Computed values

r²SCAN+rVV10 predicts that the ligand transfer O* + Hhfac → O-H* + hfac*, which hands hfac to a top Si atom (originally bonded to 4 O) on a-SiO2 with 1.4 free OH/nm² (in-plane supercell area: 1.45 nm2) (remark: one patch of a glass that a learned potential made; the site is in a strained three-membered ring; the surface is metastable, as it has a lower form) has a O-Si distance at the transition state (a bond that the reaction forms) of 2.01 Å, a H-O distance at the transition state (a bond that the reaction forms) of 1.12 Å, a H-O distance at the transition state (a bond that the reaction breaks) of 1.30 Å and a lower bound on the transition state's imaginary frequency of 113 cm-1.